Calculated properties

the reaction Ir(CH2CHCH2)* → Ir* + CH2CHCH2* on Si-terminated IrSi(011) (axes b < a < c) precovered with 15.3 Si per nm², 1.57 nm² cell; r²SCAN+rVV10//rev-vdW-DF2 (remark: the same calculation in rev-vdW-DF2 missed its lab check on clean surfaces' barriers; the surface itself rearranges; the layer is metastable; the clean surface was searched harder than the layer; no saddle was found on the path); energy of the proposed path's top less that on the clean surface, both relative to the gas: -3.18 eV
reaction IrCp(CO)2* → Ir(CO)2* + (Cp)* on Ir(211) precovered with 7.7 O per nm², 1.82 nm² cell; r²SCAN+rVV10//rev-vdW-DF2 (remark: the same calculation in rev-vdW-DF2 missed its lab check on clean surfaces' barriers; the barrier may be too high, as the path starts above the reactants' lowest state; no saddle was found on the path; the clean surface's value is doubtful); energy of the proposed path's top less that on the clean surface, both relative to the gas: 3.01 eV
splitting of Co(CO)3(NO)* into Co(CO)2(NO)* and CO* on the silicon-terminated (111) face of CoSi2 already carrying 5.4 adsorbed cobalt atoms per square nanometer, 1.12 nm² cell; RPBE//rev-vdW-DF2 (remark: no saddle was found on the path; it binds differently on the clean surface; the clean surface's value is doubtful); energy of the proposed path's top less that on the clean surface, both relative to the gas: -2.37 eV